an isolated slab with 5 metal-atom layers built from bulk non-polar Pbcn ZrO₂ in the (001) orientation (indices defined for lattice constants 5.0, 5.6, 5.2 Å, nothing adsorbed) was studied in r2SCAN on r2SCAN+rVV10 geometries (remark: not checked against measurements; the Pbcn crystal isn't quite a minimum), where its surface formation energy (mean of both faces) equals 1.7 J/m², its E − E(bulk monoclinic P21/c) equals 726.9 meV per cation and its abs. face-to-face vacuum-level offset equals 1.16 eV. Within LDA on r2SCAN+rVV10 geometries, a freestanding (110)-oriented Hf₀.₅Zr₀.₅O₂ thin film 8 cation layers thick, cut from the ferroelectric orthorhombic Pca2_1 phase (unpassivated surfaces, 1×2 in-plane supercell, polar direction c, Hf and Zr ordered in alternate layers) (remark: not checked against measurements) is found to have a surface formation energy (mean of both faces) of 1.8 J/m², an E − E(bulk monoclinic P21/c) of 556.0 meV per cation, a bulk energy of the parent phase with respect to monoclinic P21/c bulk of 43.9 meV per cation and an abs. face-to-face vacuum-level offset of 0.00 eV. a freestanding (101)-oriented HfO₂ thin film 8 cation layers thick, cut from the ferroelectric orthorhombic Pca2_1 phase (polar direction c, strained -3% along both in-plane directions, compensating ions added per 34 Å² cell: 1 OH⁻ on the positive side, 1 H⁺ on the negative side) was studied in LDA on r2SCAN+rVV10 geometries (remark: not checked against measurements), where its surface formation energy (mean of both faces, relative to the equally strained crystal and free H2O at 0 K) equals 1.3 J/m², its energy relative to the bulk monoclinic (P21/c) phase without strain and free H2O at 0 K equals 436.1 meV per cation and its E_bulk(parent crystal, same strain) − E_bulk(monoclinic P21/c, unstrained) equals 91.5 meV per cation.